Simulation summary

crystal & symmetry & method & net magnetic moment [μB per atom] \\
\hline
Ag3SbS4 & C2 & r²SCAN+rVV10 & 0.00 \\
ScThN2 & R-3m & r2SCAN & 0.00 \\